Calculated properties

Within DFT (PBE), NiTiGe half-Heusler is found to have a formation energy per atom of -0.64 eV atom⁻¹.

AuPt (P4/mmm) (1/1 SL) was studied in MACE-MPA-0 (machine-learned potential), where its V/N equals 16.7 Å³/atom.

MnCo (P-6m2) was studied in r2SCAN meta-GGA, where its calculated band-gap energy equals 0.00 eV.

Within DFT (PBEsol), Ga2AlInO6 (Cm) (1 + 1 superlattice) is found to have a calculated density of 5.594 g/cm^3, a mean nearest-neighbour distance of 1.859 angstrom, an a-axis length of 12.52 angstrom, a unit-cell parameter b of 3.115 angstrom, a c of 5.882 angstrom and a conventional-cell β of 102.6 degrees.